{"formula": "GaAs", "case": "arsenic-oxygen pair (AsGa–OAs), charge -1, Cs symmetry, atom: the defect's O, with 2 Ga as neighbours", "xc": "r2SCAN", "remark": "may depend on the cell's size and k-points", "Ga–O–Ga bond angle [deg]": 133}